DFT results

BaSr3Sb3 (P2_13)
functional: r2SCAN+rVV10
5d-projected local density of states at the Fermi level per eV per barium atom: 0.32
4d-projected local density of states at the Fermi level per eV per strontium atom: 0.36
5s-projected local density of states at the Fermi level per eV per antimony atom: 0.008
5p-projected local density of states at the Fermi level per eV per antimony atom: 1.59

MgIrIn (Pmmm)
functional: r2SCAN meta-GGA
5d-projected local density of states at the Fermi level per eV per iridium atom: 0.34
5s-projected local density of states at the Fermi level per eV per indium atom: 0.020
5p-projected local density of states at the Fermi level per eV per indium atom: 0.26

La2RhTe (P21/m)
functional: r2SCAN+rVV10
5d-projected local density of states at the Fermi level per eV per lanthanum atom: 0.58
4f-projected local density of states at the Fermi level per eV per lanthanum atom: 0.059
4d-projected local density of states at the Fermi level per eV per rhodium atom: 0.14
5s-projected local density of states at the Fermi level per eV per tellurium atom: 0.008
5p-projected local density of states at the Fermi level per eV per tellurium atom: 0.083

Ag8GaAl4 (Amm2)
functional: r2SCAN meta-GGA
4d-projected local density of states at the Fermi level per eV per silver atom: 0.051
4s-projected local density of states at the Fermi level per eV per gallium atom: 0.097
4p-projected local density of states at the Fermi level per eV per gallium atom: 0.29
3p-projected local density of states at the Fermi level per eV per aluminum atom: 0.38

La2IrPd (P21/m)
functional: r2SCAN meta-GGA
5d-projected local density of states at the Fermi level per eV per lanthanum atom: 0.65
4f-projected local density of states at the Fermi level per eV per lanthanum atom: 0.061
5d-projected local density of states at the Fermi level per eV per iridium atom: 0.16
4d-projected local density of states at the Fermi level per eV per palladium atom: 0.083

Sc3NiGa3Sn2 (P-62m)
functional: r2SCAN meta-GGA
3d-projected local density of states at the Fermi level per eV per scandium atom: 0.86
3d-projected local density of states at the Fermi level per eV per nickel atom: 0.96
4s-projected local density of states at the Fermi level per eV per gallium atom: 0.098
4p-projected local density of states at the Fermi level per eV per gallium atom: 0.22
5s-projected local density of states at the Fermi level per eV per tin atom: 0.029
5p-projected local density of states at the Fermi level per eV per tin atom: 0.25

HfTiCAs (P-6m2)
functional: r2SCAN meta-GGA
5d-projected local density of states at the Fermi level per eV per hafnium atom: 0.75
3d-projected local density of states at the Fermi level per eV per titanium atom: 1.18
2p-projected local density of states at the Fermi level per eV per carbon atom: 0.12
4s-projected local density of states at the Fermi level per eV per arsenic atom: 0.012
4p-projected local density of states at the Fermi level per eV per arsenic atom: 0.37

Sc4ZrZn (P4/mmm)
functional: r2SCAN meta-GGA
3d-projected local density of states at the Fermi level per eV per scandium atom: 1.11
4d-projected local density of states at the Fermi level per eV per zirconium atom: 1.04
3d-projected local density of states at the Fermi level per eV per zinc atom: 0.020

La3Mg2Al (P-3m1)
functional: r2SCAN meta-GGA
5d-projected local density of states at the Fermi level per eV per lanthanum atom: 1.34
4f-projected local density of states at the Fermi level per eV per lanthanum atom: 0.13
3p-projected local density of states at the Fermi level per eV per aluminum atom: 0.55

MnZnGa (Cmcm)
functional: r2SCAN meta-GGA
3d-projected local density of states at the Fermi level per eV per manganese atom: 0.49
3d-projected local density of states at the Fermi level per eV per zinc atom: 0.010
4s-projected local density of states at the Fermi level per eV per gallium atom: 0.030
4p-projected local density of states at the Fermi level per eV per gallium atom: 0.23

Ca2YMg3 (P4/mmm)
functional: r2SCAN meta-GGA
3d-projected local density of states at the Fermi level per eV per calcium atom: 0.76
4d-projected local density of states at the Fermi level per eV per yttrium atom: 1.22

TaPd9Sb2 (P4/mmm)
functional: r2SCAN meta-GGA
5d-projected local density of states at the Fermi level per eV per tantalum atom: 0.66
4d-projected local density of states at the Fermi level per eV per palladium atom: 0.48
5s-projected local density of states at the Fermi level per eV per antimony atom: 0.059
5p-projected local density of states at the Fermi level per eV per antimony atom: 1.15

Ra3In2Bi4 (C2/m)
functional: r2SCAN+rVV10
6d-projected local density of states at the Fermi level per eV per radium atom: 0.056
5s-projected local density of states at the Fermi level per eV per indium atom: 0.10
5p-projected local density of states at the Fermi level per eV per indium atom: 0.081
6s-projected local density of states at the Fermi level per eV per bismuth atom: 0.013
6p-projected local density of states at the Fermi level per eV per bismuth atom: 0.14

V2MoRh (P4/mmm)
functional: r2SCAN meta-GGA
3d-projected local density of states at the Fermi level per eV per vanadium atom: 1.21
4d-projected local density of states at the Fermi level per eV per molybdenum atom: 0.21
4d-projected local density of states at the Fermi level per eV per rhodium atom: 0.70

TiNi15Sb4 (P4/mmm)
functional: r2SCAN meta-GGA
3d-projected local density of states at the Fermi level per eV per titanium atom: 0.46
3d-projected local density of states at the Fermi level per eV per nickel atom: 0.81
5s-projected local density of states at the Fermi level per eV per antimony atom: 0.019
5p-projected local density of states at the Fermi level per eV per antimony atom: 0.59

Cs3HgBr6 (Cmc2_1)
functional: r2SCAN+rVV10
5d-projected local density of states at the Fermi level per eV per mercury atom: 0.00
4p-projected local density of states at the Fermi level per eV per bromine atom: 0.071

Y2Ir5SnSi2 (P4/mbm)
functional: r2SCAN meta-GGA
4d-projected local density of states at the Fermi level per eV per yttrium atom: 0.26
5d-projected local density of states at the Fermi level per eV per iridium atom: 0.21
5s-projected local density of states at the Fermi level per eV per tin atom: 0.062
5p-projected local density of states at the Fermi level per eV per tin atom: 0.14
3p-projected local density of states at the Fermi level per eV per silicon atom: 0.12

Nd5Co21B4 (P6/mmm)
functional: r2SCAN meta-GGA
5d-projected local density of states at the Fermi level per eV per neodymium atom: 0.32
3d-projected local density of states at the Fermi level per eV per cobalt atom: 0.86
2p-projected local density of states at the Fermi level per eV per boron atom: 0.20

HgInF (P4/nmm)
functional: r2SCAN meta-GGA
5d-projected local density of states at the Fermi level per eV per mercury atom: 0.001
5s-projected local density of states at the Fermi level per eV per indium atom: 0.050
5p-projected local density of states at the Fermi level per eV per indium atom: 0.095
2p-projected local density of states at the Fermi level per eV per fluorine atom: 0.012

Te2Se (P-3m1)
functional: r2SCAN+rVV10
5s-projected local density of states at the Fermi level per eV per tellurium atom: 0.022
5p-projected local density of states at the Fermi level per eV per tellurium atom: 0.22
4p-projected local density of states at the Fermi level per eV per selenium atom: 0.36

Y3Sc4 (C2/m)
functional: r2SCAN meta-GGA
4d-projected local density of states at the Fermi level per eV per yttrium atom: 0.90
3d-projected local density of states at the Fermi level per eV per scandium atom: 0.94

MoCoNi2 (Cmcm)
functional: r2SCAN meta-GGA
4d-projected local density of states at the Fermi level per eV per molybdenum atom: 0.99
3d-projected local density of states at the Fermi level per eV per cobalt atom: 0.56
3d-projected local density of states at the Fermi level per eV per nickel atom: 0.60

Ni4PdCu3 (P2/c)
functional: r2SCAN meta-GGA
3d-projected local density of states at the Fermi level per eV per nickel atom: 1.29
4d-projected local density of states at the Fermi level per eV per palladium atom: 0.40
3d-projected local density of states at the Fermi level per eV per copper atom: 0.18

ThPtAl (P-62m)
functional: r2SCAN meta-GGA
6d-projected local density of states at the Fermi level per eV per thorium atom: 0.42
5f-projected local density of states at the Fermi level per eV per thorium atom: 0.13
5d-projected local density of states at the Fermi level per eV per platinum atom: 0.095
3p-projected local density of states at the Fermi level per eV per aluminum atom: 0.20

Ba2Ag12In7 (P-6)
functional: r2SCAN meta-GGA
5d-projected local density of states at the Fermi level per eV per barium atom: 0.44
4d-projected local density of states at the Fermi level per eV per silver atom: 0.041
5s-projected local density of states at the Fermi level per eV per indium atom: 0.073
5p-projected local density of states at the Fermi level per eV per indium atom: 0.44

YRuPtGe2 (I-4m2)
functional: r2SCAN meta-GGA
4d-projected local density of states at the Fermi level per eV per yttrium atom: 0.59
4d-projected local density of states at the Fermi level per eV per ruthenium atom: 0.59
5d-projected local density of states at the Fermi level per eV per platinum atom: 0.19
4s-projected local density of states at the Fermi level per eV per germanium atom: 0.025
4p-projected local density of states at the Fermi level per eV per germanium atom: 0.19

Y6TiBi2 (P-62m)
functional: r2SCAN+rVV10
4d-projected local density of states at the Fermi level per eV per yttrium atom: 0.76
3d-projected local density of states at the Fermi level per eV per titanium atom: 0.75
6s-projected local density of states at the Fermi level per eV per bismuth atom: 0.007
6p-projected local density of states at the Fermi level per eV per bismuth atom: 0.076

La2PtCuAs2O2 (P-4m2)
functional: r2SCAN meta-GGA
5d-projected local density of states at the Fermi level per eV per lanthanum atom: 0.13
4f-projected local density of states at the Fermi level per eV per lanthanum atom: 0.054
5d-projected local density of states at the Fermi level per eV per platinum atom: 0.51
3d-projected local density of states at the Fermi level per eV per copper atom: 0.24
4s-projected local density of states at the Fermi level per eV per arsenic atom: 0.016
4p-projected local density of states at the Fermi level per eV per arsenic atom: 0.63

Ca2YNi9 (R-3m)
functional: r2SCAN meta-GGA
3d-projected local density of states at the Fermi level per eV per calcium atom: 0.17
4d-projected local density of states at the Fermi level per eV per yttrium atom: 0.27
3d-projected local density of states at the Fermi level per eV per nickel atom: 0.64

MgTiIn2 (P4/mmm)
functional: r2SCAN meta-GGA
3d-projected local density of states at the Fermi level per eV per titanium atom: 1.02
5s-projected local density of states at the Fermi level per eV per indium atom: 0.072
5p-projected local density of states at the Fermi level per eV per indium atom: 0.34

Ni3P (Cmcm)
functional: r2SCAN meta-GGA
3d-projected local density of states at the Fermi level per eV per nickel atom: 0.40
3p-projected local density of states at the Fermi level per eV per phosphorus atom: 0.20

ScPtAl4 (Cmcm)
functional: r2SCAN meta-GGA
3d-projected local density of states at the Fermi level per eV per scandium atom: 0.63
5d-projected local density of states at the Fermi level per eV per platinum atom: 0.11
3p-projected local density of states at the Fermi level per eV per aluminum atom: 0.18